Computed values

Within r²SCAN+rVV10, AuSnF3 (P21/m) is found to have a net magnetic moment μ of 0.00 Bohr magnetons per atom.

TiZr$_2$O$_6$ (#141) was studied in r²SCAN, where its net magnetic moment μ equals 0.00 Bohr magnetons per atom.

VTi$_2$Li$_2$N$_5$ (#36) was studied in r²SCAN, where its net magnetic moment μ equals 0.00 Bohr magnetons per atom.

Within r²SCAN, Al$_3$Ga$_4$Mn$_9$ (#123) is found to have a net magnetic moment μ of 0.00 Bohr magnetons per atom.

Sc$_2$CBr$_2$ (#164) was studied in r²SCAN, where its net magnetic moment μ equals 0.00 Bohr magnetons per atom.

Within r²SCAN, half-Heusler CdLiP is found to have a net magnetic moment μ of 0.00 Bohr magnetons per atom.

Ag2Hg2GeO5 (P2/c) was studied in r²SCAN+rVV10, where its net magnetic moment μ equals 0.00 Bohr magnetons per atom.

VScAsSe$_2$ (#166) was studied in r²SCAN+rVV10, where its net magnetic moment μ equals 0.00 Bohr magnetons per atom.

Within r²SCAN, Ni$_2$Ta (#139) is found to have a net magnetic moment μ of 0.00 Bohr magnetons per atom.

Within r²SCAN, AgNaSiF$_6$ (#71) is found to have a net magnetic moment μ of 0.00 Bohr magnetons per atom.

AlCd$_2$AgS$_4$ (#65) was studied in r²SCAN+rVV10, where its net magnetic moment μ equals 0.00 Bohr magnetons per atom.

Au$_2$MgS$_2$ (#33) was studied in r²SCAN+rVV10, where its net magnetic moment μ equals 0.00 Bohr magnetons per atom.

Within r²SCAN, Ni$_2$Ba$_3$LiN$_3$ (#66) (remark: the magnetic order is undecided) is found to have a net magnetic moment μ of 0.21 Bohr magnetons per atom.

Within r²SCAN+rVV10, Sn3MoO6 (P6322) is found to have a net magnetic moment μ of 0.00 Bohr magnetons per atom.

Within r²SCAN, Al$_2$MgSiO$_6$ (#63) is found to have a net magnetic moment μ of 0.00 Bohr magnetons per atom.

Within r²SCAN, Sr3PtN2S2 (P-4m2) is found to have a net magnetic moment μ of 0.00 Bohr magnetons per atom.

BiInBa (#156) was studied in r²SCAN+rVV10, where its net magnetic moment μ equals 0.00 Bohr magnetons per atom.

indium trihydroxide (In(OH)$_3$) (#148) was studied in r²SCAN+rVV10, where its net magnetic moment μ equals 0.00 Bohr magnetons per atom.

NiCa$_6$LiGe$_2$O$_{12}$ (#155) was studied in r²SCAN, where its net magnetic moment μ equals 0.00 Bohr magnetons per atom.

Within r²SCAN, In$_3$Mg$_2$Ba$_3$ (#63) (remark: the magnetic order is undecided) is found to have a net magnetic moment μ of 0.08 Bohr magnetons per atom.

Within r²SCAN+rVV10, RuCu$_2$Te$_3$ (#36) is found to have a net magnetic moment μ of 0.00 Bohr magnetons per atom.

Within r²SCAN, NiCo$_3$Si$_8$ (#221) is found to have a net magnetic moment μ of 0.00 Bohr magnetons per atom.

Within HSE, α-NbO2 (I41/a) is found to have a net magnetic moment μ of 0.00 Bohr magnetons per atom.

Within r²SCAN+rVV10, InCr$_2$As$_3$ (#143) (remark: the magnetic order is undecided) is found to have a net magnetic moment μ of 0.36 Bohr magnetons per atom.